First-principles data

Calculations on a sheet of NbS2H [R3m] (2 layers) with r²SCAN+D3(BJ) yield a cleavage energy of 0.44 J m-2. With r²SCAN+D3(BJ), we obtain for a freestanding sheet of monoclinic SnTaVS6 [Cm] (1-layer-thick film) a cleavage energy of 0.36 J m-2. With rev-vdW-DF2, we obtain for a freestanding sheet of rhombohedral Ge2SeTe [R3m] (1-layer-thick film) a cleavage energy of 0.46 J m-2. With HSE06+D3, we obtain for a sheet of Hf3S4Se2 [P31m] (3 layers) a cleavage energy of 0.25 J m-2. Calculations on a freestanding sheet of rhombohedral AgP2BiSe6 [R-3] (1-layer-thick film) with r²SCAN+rVV10 yield a cleavage energy of 0.26 J m-2. With PET-OMAD-S+D3(BJ) (machine-learned potential), we obtain for a freestanding sheet of triclinic Ti2PdS6 [P-1] (thickness of 3 layers) a cleavage energy of 0.83 J m-2. With PET-OMat-S+D3(BJ) (machine-learned potential), we obtain for a freestanding sheet of triclinic HgVO3 [P-1] (thickness of 2 layers) a cleavage energy of 0.75 J m-2. Calculations on a freestanding sheet of monoclinic WMo2ReSe8 [Pm] (thickness of 3 layers) with r²SCAN+D3(BJ)-ATM yield a cleavage energy of 0.34 J m-2. Calculations on a sheet of Sn4Ge4Se5Te3 [Pm] (1 layer) with rev-vdW-DF2 (remark: doubtful: the cells may differ in a second way, such as a distortion that only some of them made, so their differences needn't come from the stated change) yield a cleavage energy of 0.47 J m-2. Calculations on a freestanding sheet of monoclinic TiVSn2S8 [P2/m] (thickness of 2 layers) with r²SCAN+D3(BJ) yield a cleavage energy of 0.33 J m-2. With rVV10, we obtain for a freestanding sheet of monoclinic PbMn2I6 [C2/m] (thickness of 2 layers) a cleavage energy of 0.27 J m-2. With r²SCAN+D3(BJ), we obtain for a freestanding sheet of triclinic MgBi2F12 [P-1] (thickness of 2 layers) a cleavage energy of 0.28 J m-2.